Q: What does DFT (PBEsol) give for Hg2V [I4/mmm, #139]?
A: The density is 14.04 g/cm³, the mean distance to the nearest neighbour is 2.836 Å, the lattice constant a is 2.916 Å, the lattice constant c is 12.58 Å and the mean distance from the Hg site to its 10 nearest neighbours is 2.933 Å.

Q: What does r2SCAN meta-GGA give for BaBiSbO6 [P312]?
A: The density is 6.245 g/cm³, the mean distance to the nearest neighbour is 2.096 Å, the lattice constant a is 5.475 Å, the lattice constant c is 5.778 Å, the mean distance from Sb to its 6 nearest neighbours is 2.003 Å and the mean distance from Bi to its 6 nearest neighbours is 2.115 Å.

Q: What does r2SCAN meta-GGA give for LuB2C2 [I4/mcm, #140]?
A: The density is 7.541 g/cm³, the mean distance to the nearest neighbour is 1.732 Å, the lattice constant a is 5.298 Å, the lattice constant c is 6.922 Å and the mean distance from the Lu site to its 16 nearest neighbours is 2.661 Å.

Q: What does r2SCAN meta-GGA give for Ag2KAsCl6 [R-3, #148]?
A: The density is 3.133 g/cm³, the mean distance to the nearest neighbour is 2.617 Å, the lattice constant a is 6.759 Å, the lattice constant c is 21.80 Å and the mean distance from the As site to its 6 nearest neighbours is 2.517 Å.

Task: estimate the r2SCAN meta-GGA result for NiTi2B2 [Cmmm, #65].
Answer: density 5.592 g/cm³, mean distance to the nearest neighbour 2.083 Å, lattice constant a 2.996 Å, lattice constant b 10.70 Å, lattice constant c 3.263 Å and mean distance from the Ni site to its 2 nearest neighbours 2.201 Å

Q: What does r2SCAN meta-GGA give for AgCoHf4 [P4/mmm, #123]?
A: The density is 12.74 g/cm³, the mean distance to the nearest neighbour is 2.886 Å, the lattice constant a is 3.178 Å, the lattice constant c is 11.37 Å and the mean distance from the Hf site to its first shell of neighbours is 3.048 Å.

Q: What does r2SCAN meta-GGA give for Mg3BAsO3 [P6_3/mmc, #194]?
A: The density is 3.175 g/cm³, the mean distance to the nearest neighbour is 1.826 Å, the lattice constant a is 4.832 Å, the lattice constant c is 10.69 Å and the mean distance from the Mg site to its first shell of neighbours is 2.236 Å.

Task: estimate the r2SCAN meta-GGA result for InTl3Ba4As4 [Cm, #8].
Answer: density 6.406 g/cm³, mean distance to the nearest neighbour 3.037 Å, lattice constant a 23.33 Å, lattice constant b 4.642 Å, lattice constant c 8.041 Å and β of the conventional cell 110.1 °

Q: What does r2SCAN meta-GGA give for Cu2TiCa [P4/mmm, #123]?
A: The density is 5.074 g/cm³, the mean distance to the nearest neighbour is 2.735 Å, the lattice constant a is 3.215 Å, the lattice constant c is 6.808 Å and the mean distance from the Cu site to its 5 nearest neighbours is 2.620 Å.

Task: estimate the r2SCAN+rVV10 result for Sc3GaSeTe5 [Pm, #6].
Answer: density 5.299 g/cm³, mean distance to the nearest neighbour 2.730 Å, lattice constant a 7.133 Å, lattice constant b 4.025 Å, lattice constant c 10.30 Å and β of the conventional cell 102.4 °

Task: estimate the HSE06 hybrid DFT result for In2AgCuS4 [I-4, #82].
Answer: density 4.755 g/cm³, mean distance to the nearest neighbour 2.413 Å, lattice constant a 5.708 Å, lattice constant c 11.35 Å, mean distance from Cu to its 4 nearest neighbours 2.357 Å and mean distance from Ag to its 4 nearest neighbours 2.558 Å

Q: What does r2SCAN meta-GGA give for Tl3AgP2Se2 [P-4m2, #115]?
A: The density is 6.860 g/cm³, the mean distance to the nearest neighbour is 2.625 Å, the lattice constant a is 4.307 Å, the lattice constant c is 12.28 Å and the mean distance from the Tl site to its 4 nearest neighbours is 2.648 Å.

Task: estimate the r2SCAN meta-GGA result for Ti3WRu2 [P4/mmm].
Answer: density 9.836 g/cm³, mean distance to the nearest neighbour 2.674 Å, lattice constant a 3.080 Å, lattice constant c 9.427 Å and mean distance from the Ru site to its 14 nearest neighbours 2.848 Å

Q: What does r2SCAN meta-GGA give for TaNb2MoC4 [Pmmm, #47]?
A: The density is 9.642 g/cm³, the mean distance to the nearest neighbour is 2.213 Å, the lattice constant a is 3.142 Å, the lattice constant b is 4.452 Å, the lattice constant c is 6.288 Å and the mean distance from the Mo site to its 6 nearest neighbours is 2.229 Å.

Q: What does r2SCAN meta-GGA give for LiAgTa2O6 [R3]?
A: The density is 8.236 g/cm³, the mean distance to the nearest neighbour is 1.993 Å, the lattice constant a is 5.373 Å, the lattice constant c is 13.86 Å, the mean distance from Li to its 6 nearest neighbours is 2.227 Å and the mean distance from Ag to its 6 nearest neighbours is 2.533 Å.

Task: estimate the HSE06 hybrid DFT result for CsN3 [R-3m, #166].
Answer: density 2.578 g/cm³, mean distance to the nearest neighbour 1.688 Å, lattice constant a 4.793 Å, lattice constant c 16.99 Å and mean distance from the Cs site to its 6 nearest neighbours 3.225 Å
In experiments on CsN3 (I4/mcm), the density is 3.5 g/cm³ (approximate).